crystal; space group; system; theory; remark; highest zone-center phonon frequency [cm⁻¹]
monoclinic GaCl; C2/m; +1.2% shear strain between [100] and [010]; HSE06+D3; without LO-TO splitting; 321
rhombohedral BaTl₂As₂; R3̄m; -; r2SCAN; without LO-TO splitting; 157